amorphous InGaZnO4, O atom (bonded to 1 Ga and 3 Zn; 3.45 Å from the defect) at interstitial H (charge +1; as a hydroxyl; nearest metals Ga at 2.5 Å, Zn at 2.5 Å, Zn at 2.5 Å, Zn at 2.6 Å and Ga at 3.0 Å)
functional: r2SCAN
remark: such values missed their lab check; a learned potential made the glass
C_Q(¹⁷O): -2.59 MHz
asymmetry parameter of the nuclear quadrupole interaction: 0.16